Simulation summary

OsNaOCl<sub>4</sub> (space group C2/m) by HSE06+D3(BJ) → calculated band gap 0.00 eV
Pb<sub>6</sub>S<sub>5</sub>Te (space group P2/m) by DFT-LDA → calculated band gap 0.00 eV
HgCs<sub>2</sub>Br (space group Cmcm) by HSE12s → calculated band gap 0.00 eV
PbCdNaKS<sub>4</sub> (space group C2) by TPSSh → calculated band gap 2.14 eV
GeSiN<sub>2</sub>O (0 1 0) surface (space group Cc), 5.6 Å thick film by GGA-PBEsol → calculated band gap 1.99 eV
NbCs<sub>2</sub>SeCl<sub>5</sub> (1 0 0) surface (space group I4mm), 14.6 Å thick film by r²SCAN → calculated band gap 1.92 eV
HfCuNS (space group R-3m) by HSE12 → calculated band gap 2.18 eV
WTiGe<sub>4</sub> (space group F222) by PBEsol+DMFT → calculated band gap 0.00 eV